Computed values

Compound  Space group  System  Functional  Remark  Result
Mg-doped monoclinic ZrO2 (P21/c) with Mg on 6.25% of cation sites and charge-compensating vacancies on 3.12% of O sites  -  coherent with the (111) plane of the polar phase at +2% biaxial strain, in its own most stable orientation, one SQS supercell (Zr30Mg2O62)  DFT-r2SCAN  not checked against measurements  direction-averaged clamped-strain static permittivity 21.4; static permittivity normal to the film at fixed strain, with its long axis at about 55° to the film's normal, its twofold axis at about 55° to the film's normal and the normal within its obtuse angle 20.8; tr(ε_∞)/3 4.83; minimum principal value of the static relative permittivity tensor at fixed strain 18.2; ε_2^S (static, ε_1^S ≤ ε_2^S ≤ ε_3^S, principal values) 21.8; largest principal static dielectric constant at fixed strain 24.2
Ir (iridium)  Fm-3m  self-supporting film (orientation (100), thickness 1.16 nm), slab of 6 atomic layers, ordered N adlayer (6.7 atoms/nm²) on the top surface, 300 K, transport along [011]  DFT-r2SCAN  not checked against measurements; the adsorbed layer is unstable against desorbing as molecules  width-normalized ballistic conductance 18.6 G₀/nm; specific ballistic conductance G_b/A 1.24 ×10¹⁵ S/m²; ratio of ballistic conductance per cross-sectional area to that of the bulk 0.620; conductivity normalised by its bulk value at the same constant τ 0.407; ballistic conductance normalized to the clean-film value in the same crystallographic direction 0.734
tetragonal (P42/nmc) HfO2 with V on 12.5% of the cation sites and compensating vacancies on 3.12% of the cation sites  -  stress-free, one quasi-random Hf27V4O64 cell  DFT-r2SCAN  the same calculation in r2SCAN+rVV10 missed its lab check; the tetragonal cell is distorted, and is tetragonal only on average  direction-averaged clamped-strain static permittivity 29.3; minimum principal value of the static relative permittivity tensor at fixed strain 20.3; ε_2^S (static, ε_1^S ≤ ε_2^S ≤ ε_3^S, principal values) 29.5; largest principal static dielectric constant at fixed strain 38.1
breakdown of CHNC already adsorbed on rhodium (111) into CH* and CN*  -  -  non-spin-polarized r2SCAN+rVV10//rev-vdW-DF2 in VASP  the same calculation in rev-vdW-DF2 missed its lab check; these minima needn't be the lowest  forward activation energy from the local minimum immediately preceding the transition state 0.583 eV; reverse reaction barrier, E_b,rev, from the minimum reached by downhill relaxation from the TS to the product side 1.375 eV
polar Pca2₁ phase of Hf0.5Zr0.5O2 with 6.25 cat.% La and compensating vacancies on 1.56% of O sites  -  fully relaxed, one Hf15Zr15La2O63 SQS, uniform shift-across (SA) switching path through Pbcm, O passing through the cation planes  DFT (LDA)  not checked against measurements  polarisation switching barrier 134.4 meV per formula unit; relative energy of the reversed state (initial state = 0, dopants not redistributed) 4.7 meV per formula unit; switched charge density along c divided by two (P_s) 65.4 μC/cm²
amorphous AlF3  -  ligand transfer F* + SiCl2(CH3)2 → Cl* + SiFCl(CH3)2, which hands Cl to a top Al atom (originally bonded to 5 F), 1.39 nm² cell  r2SCAN+rVV10  one site of one small amorphous model  difference in zero-point energy between the transition state and the adsorbed state (TS minus adsorbed) 0.00 eV; ΔZPE‡ (separated reactants → TS) 0.02 eV; ZPVE correction to the adsorption energy before reaction 0.03 eV; zero-point energy correction to the reaction energy, from separated reactants to separated products 0.00 eV
wurtzite aluminum nitride  P63mc  Al antisite on the N site (AlN), q = -2  DFT-r2SCAN  such values missed their lab check  average initial-state N 1s core-level shift (CLS, binding-energy scale) from pristine bulk for 4 atoms in the shell 3.2 Å from the defect center, lower in value of the shell's 2 environments -1.13 eV; initial-state chemical shift of the nitrogen 1s binding energy, referenced to the perfect lattice, for the atom with the higher value of 2 distinct kinds lying 3.2 Å from the centre of the defect -1.08 eV; average initial-state N 1s core-level shift (CLS, binding-energy scale) from pristine bulk for 4 atoms in the shell 3.3 Å from the defect center, lower in value of the shell's 2 environments -1.15 eV; initial-state N 1s core-level binding energy shift relative to the pristine crystal, averaged over 3 atoms at 3.3 Å from the defect center (higher value of 2 inequivalent site types at that distance) -1.07 eV
β-silicon nitride  -  Os substituting for Si (OsSi), μ_tot(q = +1) = 1 μB, μ_tot(q = 0) = 0 μB  DFT-r2SCAN  -  mass-weighted structural difference ΔQ = (Σ m_i ΔR_i²)^½ between charge states +1 and 0 1.65 amu^½ Å; max. atomic displacement, +1/0 0.10 Å